[transition-state theory on optB88-vdW//r2SCAN+rVV10] bare tungsten(110), reaction Ta(NMe2)5 → Ta(NMe2)4* + NMe2* (Ta(NMe2)5 = pentakis(dimethylamido)tantalum) at a full inhibitor layer of aniline (bound by aniline → C6H6N* + ½ H2; 2.0 per nm²), surface cell area 1.48 nm², p = 10 Pa (remark: not checked against measurements; a product has no bond to the surface, and might desorb; the product can fall back, so it assumes a further step that takes 1 s; with estimated vibrations): log10 of the net rate per site in s⁻¹ at 150 °C, ignoring competing reactions = -11.9, log10 of the net rate per site in s⁻¹ at 250 °C, ignoring competing reactions = -11.0, log10 of the net rate per site in s⁻¹ at 350 °C, ignoring competing reactions = -11.7